{"formula": "cadmium iodide", "case": "V_Cd⁰ defect in a sheet, periodic cell with 36 atoms", "xc": "DFT (r2SCAN)", "height between the outermost atoms [Å]": 3.488, "mean outward shift of the defect site's first shell of neighbours [Å]": 0.066, "largest shift of a host atom [Å]": 0.081}